Simulation summary

PBEsol run on twin boundary on (32-51) in hcp Zr (remark: the same calculation in r2SCAN missed its lab check; may depend on the cell's size) finished: excess energy of the grain boundary per unit area = 0.583 J m-2